{"compound": "amorphous In-Ga-Zn oxide (In:Ga:Zn = 1:4:1)", "system": "Ga atom (bonded to 4 O; 3.74 Å from the defect) at an O vacancy (charge +2; the missing O was bonded to 2 Ga and 1 Zn; nearest metals Zn at 2.0 Å, Ga at 2.3 Å, Ga at 2.6 Å, In at 3.0 Å and Ga at 3.7 Å)", "method": "DFT (r2SCAN)", "remark": "such values missed their lab check; a learned potential made the glass; includes a lasting rearrangement of the glass", "quadrupole coupling C_Q of ⁷¹Ga [MHz]": 27.1, "field-gradient asymmetry η": 0.18}
{"compound": "one Ne atom on free-standing pristine monolayer InSe", "system": "at the transition state for passing through", "method": "HSE06-D3(BJ) on r2SCAN+rVV10 geometries", "computed gap between the filled and empty levels at Γ (in a periodic sheet of 64 atoms) [eV]": 2.38}
{"compound": "Si (silicon)", "system": "fluorine-tellurium pair (F_i–Te_Si), charge 0, spin 1/2, about C3v symmetry, nucleus: Si with 4 Si at 2.35 to 2.36 Å, 5.79 Å from the atom with the most spin, mean of 6 alike", "method": "hybrid DFT (HSE06)", "remark": "the cell is far too small for this state; sensitive to the k-mesh", "net spin on the atom (in its Voronoi cell) [electrons]": 0.007, "net s spin on the atom (in its PAW sphere) [electrons]": 0.002, "net p spin on the atom (in its PAW sphere) [electrons]": 0.001}
{"compound": "gas-phase protolysis Ti(N(CH3)2)2Cl2 + HI → Ti(N(CH3)2)2ClI + HCl", "method": "ωB97M-V//ωB97X-D3(BJ)", "remark": "this method missed its lab check on activation energies", "activation enthalpy at 298 K (from separated reactants, singlet path) [kJ/mol]": 44.9}
{"compound": "baddeleyite-type hafnium oxide", "system": "lanthanum-carbon pair (La_Hf–C_O), charge 0, at a 4-fold site of O, C1 symmetry, local vibrational mode: the 2nd highest of 2, an asymmetric Hf-C-Hf stretch", "method": "PBEsol at r2SCAN's lattice", "remark": "its lab check passed, but had no case like this; may lie within the host's longitudinal optical band", "harmonic wavenumber [cm-1]": 813}
{"compound": "zinc-blende boron nitride", "system": "nickel at the boron position (Ni_B), charge 0, spin 3/2, about Td symmetry, nucleus: Ni with 4 N at 1.79 Å, part of the defect and with the most spin", "method": "DD-PBE0 on HSE06 geometries", "remark": "transition-metal guests' couplings missed their lab check; much of the isotropic part may be the PAW potential's error; the orbital term is left out, and may be large", "isotropic ⁶¹Ni hyperfine coupling a [MHz]": 52.6}
{"compound": "InP (indium phosphide)", "system": "vacancy-carbon pair (Vac_P–C_P), in its lowest form at each charge", "method": "DFT (r2SCAN)", "lowest principal value of the elastic dipole (positive if it expands the crystal) (charge +2, Fermi level at the valence band top) [eV]": 0.3, "middle principal value of the elastic dipole (positive if it expands the crystal) (charge +2, Fermi level at the valence band top) [eV]": 0.5, "highest principal value of the elastic dipole (positive if it expands the crystal) (charge +2, Fermi level at the valence band top) [eV]": 2.9}
{"compound": "amorphous ZrO2 on amorphous SiO2", "system": "O vacancy (charge +2; 2.8 Å into the amorphous ZrO2 from the interface; nearest its centre are O at 1.6 Å, O at 1.6 Å and Zr at 1.6 Å) in a stack", "method": "PBEsol on HSE06 geometries", "remark": "atoms' shifts narrowly missed their lab check; one small model of the interface; includes a wider rearrangement of the stack; atoms move off their sites", "initial-state O 1s binding-energy shift caused by the defect (mean over 2 atoms 1.6 Å from the defect's centre) [eV]": 0.46, "initial-state Zr 3d binding-energy shift caused by the defect (one atom 1.6 Å from the defect's centre) [eV]": 0.25, "initial-state Zr 3d binding-energy shift caused by the defect (one atom 2.3 Å from the defect's centre) [eV]": 0.05, "initial-state O 1s binding-energy shift caused by the defect (one atom 2.4 Å from the defect's centre) [eV]": 0.76, "initial-state O 1s binding-energy shift caused by the defect (one atom 2.5 Å from the defect's centre) [eV]": 0.41, "initial-state Zr 3d binding-energy shift caused by the defect (one atom 2.7 Å from the defect's centre) [eV]": 0.84}
{"compound": "amorphous In-Ga oxide (In:Ga = 1:2)", "system": "O atom (of a hydroxyl; neighbours Ga at 2.02 Å (which has 6 O), In at 2.26 Å (5 O), In at 2.35 Å (7 O); H at 0.994 Å; 0.99 Å from the defect) at interstitial H (charge -1; as a hydroxyl; nearest metals Ga at 2.3 Å, Ga at 2.5 Å, In at 2.5 Å, Ga at 2.9 Å and In at 3.0 Å)", "method": "LAK on r2SCAN geometries", "remark": "such values missed their lab check; a learned potential made the glass; metals trap two of the electrons, and in HSE06 such forms are almost never as stable as charge +1; includes a lasting rearrangement of the glass", "quadrupole coupling C_Q of ¹⁷O [MHz]": -4.44, "field-gradient asymmetry η": 0.54}
{"compound": "gaseous SiMe3(OEt)", "system": "name: ethoxytrimethylsilane", "method": "binary-encounter-Bethe (BEB) theory on G0W0 levels//ωB97X-D3(BJ)", "remark": "not checked against measurements", "total electron-impact ionization cross section at 12 eV [Å²]": 0.413, "total electron-impact ionization cross section at 15 eV [Å²]": 2.16, "total electron-impact ionization cross section at 20 eV [Å²]": 6.91, "total electron-impact ionization cross section at 30 eV [Å²]": 13.8, "total electron-impact ionization cross section at 50 eV [Å²]": 19.3, "total electron-impact ionization cross section at 70 eV [Å²]": 20.4}
{"compound": "GaSb (gallium antimonide)", "system": "oxygen at the antimony position (O_Sb), charge -1, O relaxed off the site, no free-carrier scattering", "method": "PBEsol (partly with r2SCAN force constants) + T-matrix and Boltzmann transport", "remark": "the same calculation in r2SCAN missed its lab check on dopants that give free carriers; the defect's scattering is probably a little low; from a small supercell, whose images affect the defect strongly; the host's gap nearly or wholly closes in this functional; sensitive to a small gap between the defect's levels", "threshold defect concentration (lowering the lattice thermal conductivity at 300 K by 10%) [cm⁻³]": 1.8e+18, "threshold defect concentration (lowering the lattice thermal conductivity at 300 K by 50%) [cm⁻³]": 3.2e+19}
{"compound": "the reaction SiH2I2* → SiH2I* + I* on Ni-terminated δ-Ni2Si(100) (axes b < a < c) precovered with 5.7 CO per nm²", "system": "1.05 nm² cell", "method": "rev-vdW-DF2", "remark": "not checked against measurements; the layer rearranges into a higher form than its reference, and a lower one may exist; it may split as it lands", "reaction energy (each species adsorbed separately) [eV]": -0.67}
{"compound": "gas-phase reaction CoF2 + SiH4 → CoHF + SiH3F", "method": "CCSD(T)//PBE0-D3(BJ)", "remark": "not checked against measurements; the program warned about an electronic state; oxidative addition wasn't searched", "activation enthalpy at 298 K (one step, from separated reactants) [kJ/mol]": 16.8}
{"compound": "hexagonal lanthanum oxide", "space_group": "P-3m1, #164", "system": "iron at the lanthanum position (Fe_La), net spin 5 μB at charge 0 and 4 μB at charge -1", "method": "DFT (r2SCAN)", "mass-weighted displacement ΔQ between the charge states (0/-1) [amu^½ Å]": 5.06, "largest displacement of an atom between the charge states (0/-1) [Å]": 0.81}
{"compound": "Ta(110) with 0.8 F/nm² on the terrace", "system": "etch step *TaF + *F → TaF2(g) (the Ta is an adatom, and takes F from the terrace), 1.23 nm² cell", "method": "RPBE//r2SCAN+rVV10", "remark": "not checked against measurements; its electronic state is in doubt", "reaction energy (to the adsorbed products, before desorption) [eV]": -0.36}
{"compound": "Zn interstitial near the amorphous Al2O3/amorphous InGa3Zn2O8 interface", "system": "4.8 Å into the amorphous Al2O3 from interface 2, bonded to 4 O at charge +2", "method": "TASK", "remark": "one site in one model; shallow levels aren't counted", "stable charge across the gap of amorphous InGa3Zn2O8 [e]": 2}
{"compound": "Ag", "space_group": "Fm-3m", "system": "Sb on Ag's site at the 1/2⟨110⟩ edge dislocation, Burgers vector 1/2⟨110⟩, line along ⟨112⟩, glide plane (111), one defect per 9.9 Å of line", "method": "DFT-PBEsol", "remark": "the same calculation in r2SCAN missed its lab check", "binding energy to the dislocation (positive if they attract) [eV]": 0.21}
{"compound": "diffusion of the interstitial O along the coincidence interface of RuAl(110) with O-terminated α-quartz SiO2(0001)", "system": "matched at 10:6 surface cells, rotated by 0°, SiO2 strained by 1.1% and -1%", "method": "DFT (r2SCAN)", "remark": "this method missed its lab check; an idealized interface; the host has moments that may be an artifact; not relaxed in its magnetic state; the interface was relaxed in a higher electronic state", "segregation energy from the same defect in bulk RuAl (negative if bound) [eV]": -3.16}
{"compound": "AlN (aluminum nitride)", "system": "zinc-calcium pair (Zn_Al–Ca_Al), charge -1, spin 1/2, about Cs symmetry, nucleus: Al with 4 N at 1.86 to 1.89 Å, 1.86 Å from the atom with the most spin, mean of 2 alike", "method": "hybrid DFT (HSE06)", "remark": "the isotropic part lacks core polarization", "principal ²⁷Al hyperfine value (smallest in size) [MHz]": -26.5, "principal ²⁷Al hyperfine value (middle in size) [MHz]": -28.7, "principal ²⁷Al hyperfine value (largest in size) [MHz]": -29.4}
{"compound": "wurtzite AlN alloyed with Mg and Zr at 16.7% and 16.7% of the cation sites, respectively", "system": "(0001) film at +2% biaxial strain, one quasi-random Al32Mg8Zr8N48 cell, lowest unconstrained path found for polarization reversal in 48 formula units", "method": "HSE06 on r2SCAN+rVV10 geometries", "computed band gap (at the transition state) [eV]": 3.05}
{"compound": "amorphous 5:1:3 indium-gallium-zinc oxide", "system": "O atom (bonded to 3 In and 1 Zn; 2.24 Å from the defect) at interstitial H (charge -1; as H on metal; nearest metals In at 1.8 Å, In at 2.0 Å, Zn at 2.5 Å, Zn at 2.7 Å and In at 2.9 Å)", "method": "LAK on r2SCAN geometries", "remark": "such values missed their lab check; a learned potential made the glass; usually not the lowest form at this charge", "quadrupole coupling C_Q of ¹⁷O [MHz]": 1.38}
{"compound": "2H-tungsten diselenide", "space_group": "P6_3/mmc, #194", "system": "oxygen-oxygen pair (O_Se–O_Se), 2H polytype, at the measured lattice, charge 0, D3h symmetry, local vibrational mode: the 2nd highest of 4, shared by the defect's O and O", "method": "DFT-PBEsol", "harmonic wavenumber [cm-1]": 488}
{"compound": "Mg substituting for Al at the Σ5 (310)[001] symmetric tilt grain boundary in θ-CuAl2", "system": "1.1 solute atoms per nm²", "method": "DFT (r2SCAN)", "remark": "not checked against measurements; may include another fault beside the boundary", "segregation energy from the same sort of site in bulk CuAl2 (negative if bound) (most stable site) [eV]": -0.41}
{"compound": "rhombohedral LaAlO3", "space_group": "R-3c", "system": "Bi on Al's site, charge 0, atom: Bi with 6 O at 2.19 to 2.20 Å, part of the defect", "method": "PBEsol ΔSCF on r2SCAN geometries", "remark": "such values missed their lab check, which had only other elements; the frozen core may make Bi's shifts too large", "core-level Bi 4f binding-energy shift (relative to Bi on Al's site at charge +2) [eV]": -1.59}
{"compound": "Os (osmium)", "space_group": "P6_3/mmc, #194", "system": "interstitial fluorine (F_i) diffusion, in the fastest direction, along [001], under 1 bar of F2, as if the solution stayed dilute and no compound formed", "method": "PBEsol + harmonic transition-state theory on rescaled r2SCAN geometries and vibrations", "remark": "not checked against measurements; reaching this path from the most stable site may cost more", "log10 of the permeability in atoms/(m s) (100 °C)": -67.3, "log10 of the permeability in atoms/(m s) (400 °C)": -29.2, "log10 of the permeability in atoms/(m s) (800 °C)": -11.5}
{"compound": "adsorbate-free Mo (110) facet", "system": "C atom (in C8H13Pt; bonded to H, 2 C and Pt, and to Mo of the surface) of the adsorbed product of the step Pt(MeCp)Me3 → Pt(MeCp)Me2* + Me*, coverage 0.89 per nm²", "method": "r2SCAN ΔSCF on r2SCAN+rVV10 geometries", "remark": "not checked against measurements; the product may have lower forms", "core-level C 1s binding-energy shift (relative to C bonded to H, 2 C and Pt in gaseous Pt(MeCp)Me3, C-C 1.43 Å, C-Pt 2.33 Å, after adding the adsorbate-free surface's work function) [eV]": -1.05, "initial-state part of the C 1s shift (relative to C bonded to H, 2 C and Pt in gaseous Pt(MeCp)Me3, C-C 1.43 Å, C-Pt 2.33 Å, after adding the adsorbate-free surface's work function) [eV]": 1.38, "final-state (screening) part of the C 1s shift (relative to C bonded to H, 2 C and Pt in gaseous Pt(MeCp)Me3, C-C 1.43 Å, C-Pt 2.33 Å, after adding the adsorbate-free surface's work function) [eV]": -2.43}
{"compound": "titanium-doped In2O3 (Ia-3) containing 4.8×10²⁰ cm⁻³ of substitutional Ti_In (1.56% of that sublattice)", "system": "periodic array of neutral dopants, site beside 6 O, at the undoped r2SCAN lattice, site symmetry 2, no spin-orbit coupling", "method": "TASK on r2SCAN geometries", "remark": "the same calculation in HSE06 missed its lab check; another form is close in energy, and other methods may prefer it", "computed change in the band gap on doping (between the host-like band edges) [eV]": 0.017}
{"compound": "reaction Rh(acac)(cod)* + O* → Rh(cod)* + CH3C(O)2CHC(CH3)O* on Rh(100)", "system": "acac: acetylacetonate, cod: 1,5-cyclooctadiene", "method": "optB88-vdW//rev-vdW-DF2", "remark": "this method puts whole depositions too far uphill", "reaction energy (each species adsorbed separately) [eV]": 0.24}
{"compound": "hydroxylated wurtzite ZnO(10-10) with 3.0 terminal OH, 3.0 bridging OH and 3.0 H2O per nm²", "system": "C atom (in C5H7O2; bonded to O and 2 C; one of 2 alike) of reacted acetylacetone (enol) (split into C5H7O2 (on Zn) and H (on O)), coverage 0.75 per nm²", "method": "r2SCAN ΔSCF on r2SCAN+rVV10 geometries", "remark": "other products may be lower; less sure, as electrons probably drifted into a level that the hole pulls down", "core-level C 1s binding energy (from the vacuum level of the adsorbate-free surface, calibrated to one measured line) [eV]": 291.62}
{"compound": "V_O in a-In-La-O (In:La = 5:1)", "method": "DFT (r2SCAN)", "remark": "a learned potential made the glass; probably too shallow; leaves out levels buried in the valence band; some of its traps are shallow in r2SCAN, and may ionise in a larger cell", "standard deviation over sites of the filled Kohn-Sham defect level (charge 0) [eV]": 0.33}
{"compound": "reaction Zr(N(CH3)2)3(Cp)* → Zr(N(CH3)2)3* + (Cp)* on Si-terminated ZrSi2(021) (axes c < a < b)", "method": "rev-vdW-DF2", "remark": "this method puts whole depositions too far uphill", "reaction energy (each species adsorbed separately) [eV]": -0.63}
{"compound": "Ta(CH3)3(NH2)Cl + NH3 → Ta(CH3)3(NH2)2 + HCl (gas-phase protonolysis)", "method": "transition-state theory with Eckart tunneling on r2SCAN-D4//ωB97X-D3(BJ)", "remark": "the same calculation in ωB97M-V missed its lab check on rates; a lower saddle may exist", "log10 of the rate constant in cm³ molecule⁻¹ s⁻¹ (100 °C, high-pressure limit)": -23.2, "log10 of the rate constant in cm³ molecule⁻¹ s⁻¹ (200 °C, high-pressure limit)": -20.5, "log10 of the rate constant in cm³ molecule⁻¹ s⁻¹ (300 °C, high-pressure limit)": -19.0, "log10 of the rate constant in cm³ molecule⁻¹ s⁻¹ (400 °C, high-pressure limit)": -18.1}